Simulation summary

- perovskite SrTiO$_3$ with 3 Sr replaced by Ba in a supercell of 4 formula units, lowest arrangement found, (111) film at 0% biaxial strain, space group Pm, pseudocubic axes a ≤ b ≤ c: PBEsol (remark: not checked against measurements; for one orientation of the dopants; the cell is polar, so this may be a frozen ferroelectric's response; omits the quantum motion that keeps real SrTiO3 non-polar; includes local shifts around the defects) ionic polarization P$_{ion}$ (nominal charges) 21.0 μC/cm2
- rutile TiO$_2$ supercell (16 formula units) with 1 Be and 2 Ta substituting for Ti atoms, lowest arrangement found, stress-free, space group Cm, the ideal rutile cell's axes a ≤ b: LDA (remark: not checked against measurements; the rutile cell is partly reconstructed; the rutile cell can't hold a distortion that may lower it; the cell is polar, so this may be a frozen ferroelectric's response; undoped rutile TiO2 comes out much too soft; includes local shifts around the defects) ionic polarization P$_{ion}$ (nominal charges) 14.5 μC/cm2
- perovskite BaTiO$_3$ with 1 Ti replaced by Si in a supercell of 8 formula units, stress-free, space group Cm, pseudocubic axes a ≤ b ≤ c: PBEsol (remark: not checked against measurements; functionals give different space groups; the cell is polar, so this may be a frozen ferroelectric's response; includes local shifts around the defects) ionic polarization P$_{ion}$ (nominal charges) 24.6 μC/cm2
- rutile TiO$_2$ supercell (8 formula units) with 2 Sc and 2 Ta substituting for Ti atoms, lowest arrangement found, stress-free, space group Imma, the ideal rutile cell's axes a ≤ b: LDA (remark: not checked against measurements; functionals disagree on whether it's polar; undoped rutile TiO2 comes out much too soft; includes local shifts around the defects) ionic polarization P$_{ion}$ (nominal charges) 0.0 μC/cm2
- perovskite SrTiO$_3$ with 4 Sr replaced by Ca in a supercell of 8 formula units, one quasi-random cell, (001) film at -3% biaxial strain, space group P42mc, pseudocubic axes a ≤ b: PBEsol (remark: not checked against measurements; the perovskite cell's tilts and polarity may come from its cation order; for one orientation of the dopants; the cell is polar, so this may be a frozen ferroelectric's response; omits the quantum motion that keeps real SrTiO3 non-polar; includes local shifts around the defects) ionic polarization P$_{ion}$ (nominal charges) 48.3 μC/cm2
- perovskite SrTiO$_3$ with 6 Ti replaced by Zr in a supercell of 8 formula units, one quasi-random cell, stress-free, space group P21, pseudocubic axes a ≤ b ≤ c: PBEsol (remark: not checked against measurements; the cell is polar, so this may be a frozen ferroelectric's response; omits the quantum motion that keeps real SrTiO3 non-polar; includes local shifts around the defects) ionic polarization P$_{ion}$ (nominal charges) 6.4 μC/cm2
- perovskite CaTiO$_3$ supercell of 8 formula units with 1 Ti replaced by Mg and 1 O removed, lowest arrangement found, stress-free, space group P1, pseudocubic axes a ≤ b ≤ c: LDA (remark: not checked against measurements; the cell is polar, so this may be a frozen ferroelectric's response; includes local shifts around the defects) ionic polarization P$_{ion}$ (nominal charges) 5.4 μC/cm2
- anatase polymorph of TiO$_2$ with 1 O-site vacancy and substitution of 2 Ti by La per 16 formula units, lowest arrangement found, stress-free, space group Pm, the ideal anatase cell's axes a ≤ b: LDA (remark: not checked against measurements; the anatase cell is partly reconstructed; an anion lies between two sites, so this means little; functionals give different space groups; the cell is polar, so this may be a frozen ferroelectric's response; includes local shifts around the defects) ionic polarization P$_{ion}$ (nominal charges) 16.5 μC/cm2